Simulation summary

With r2SCAN, we obtain for AuFeSb4 (P21/c) an average Bader volume of Fe of 13.8 Å3, an average Bader volume of Au of 23.6 Å3 and an average Bader volume of Sb of 25.3 Å3. Calculations on Ag2ThP2 (P-3m1) with r2SCAN yield an average Bader volume of Th of 21.4 Å3, an average Bader volume of Ag of 19.6 Å3 and an average Bader volume of P of 22.4 Å3. With r²SCAN+rVV10, we obtain for In3SiF7 (Cm) an average Bader volume of In of 27.6 Å3, an average Bader volume of Si of 2.3 Å3 and an average Bader volume of F of 14.0 Å3. Calculations on MgTi2NiPt2Zn2 (P-4m2) with r2SCAN yield an average Bader volume of Mg of 5.4 Å3, an average Bader volume of Ti of 10.2 Å3, an average Bader volume of Ni of 13.6 Å3, an average Bader volume of Pt of 25.0 Å3 and an average Bader volume of Zn of 13.4 Å3.